At the r2SCAN with HSE06 band edges level, beryllium-site erbium (Er_{Be}) in wurtzite BeO (remark: the host's gap may be too narrow; this method missed its lab check; 4f levels left out) shows an acceptor ionization energy (0/-1) of 8.27 eV and a (0/-1) CTL below the CBM of 1.29 eV.
At the dielectric-dependent range-separated hybrid r2SCAN level, an adatom of N on free-standing monolayer ZrNCl (β) (remark: the same atoms are lower as another defect; such values missed their lab check) shows a (+1/0) CTL above the VBM of 0.77 eV, a donor ionization energy (+1/0) of 3.11 eV and a Fermi-level position of the +1/0 charge-state transition, with the vacuum level as zero of -7.20 eV.
At the rev-vdW-DF2 level, Sc adatom on a freestanding 2H-MoSe2 monolayer (remark: the same atoms are lower as another defect; such values missed their lab check) shows a (+1/0) CTL above the VBM of 0.81 eV, a donor ionization energy (+1/0) of 0.68 eV, a Fermi-level position of the +1/0 charge-state transition, with the vacuum level as zero of -4.72 eV, an acceptor ionization energy (0/-1) of 1.53 eV, a (0/-1) CTL below the CBM of -0.04 eV and a Fermi-level position of the 0/-1 charge-state transition, with the vacuum level as zero of -4.00 eV.
According to HSE06, indium-site osmium (Os_{In}) in bixbyite In2O3 (In site with O coordination number 6 and average bond distance 2.19 Å, supercell moment 2 μB for charge +3, 3 μB for charge +2, metastable atomic arrangement for charge +2) has a (+3/+2) CTL above the VBM of 0.99 eV and a (+3/+2) CTL below the CBM of 1.61 eV.